Computed values

Pd2Ni3 in R-3m; DFT-PBEsol; frequency of the lowest Γ-point optical mode (negative values denote imaginary frequencies): 69.38 1/cm
LaCu3Ge2 in #194; DFT-PBEsol; frequency of the lowest Γ-point optical mode (negative values denote imaginary frequencies): 47.35 1/cm
NiZnAs in #129; SevenNet-l3i5 (machine-learned potential); frequency of the lowest Γ-point optical mode (negative values denote imaginary frequencies): 38.67 1/cm
LaNb2O6 in #12; DFT-PBEsol; frequency of the lowest Γ-point optical mode (negative values denote imaginary frequencies): 64.67 1/cm